Task: estimate the DFT (r2SCAN) result for tetragonal Ba<sub>2</sub>RhZn<sub>3</sub>Ge<sub>4</sub> (space group P-4m2).
Answer: ρλ along the worst axis 39.2 ×10⁻¹⁶ Ω m²

Q: What does DFT (r2SCAN) give for LaZnAl (space group Imma)?
A: The La 5d partial density of states at the Fermi level per eV per La atom is 0.86, the La 4f partial density of states at the Fermi level per eV per La atom is 0.098, the Zn 3d partial density of states at the Fermi level per eV per Zn atom is 0.015 and the Al 3p partial density of states at the Fermi level per eV per Al atom is 0.32.